Calculated properties

Formula	System	Theory	Remark	Shortest bond length W-W [Å]	Longest bond length W-W [Å]	Shortest bond length W-C (to the adsorbate) [Å]	Longest bond length W-C (to the adsorbate) [Å]
bare W(110) surface	surface W atom (bonded to 10 W, and to 2 C of the adsorbate; 0.1 Å above the adsorbate-free surface's top heavy atom; one of 3 alike) beside the adsorbed product of the step aniline → NHPh* + H* (aniline dissociates at a bond to H), θ = 0.88 nm⁻²	r2SCAN+rVV10	the product may have lower forms	2.73	3.19	2.25	2.49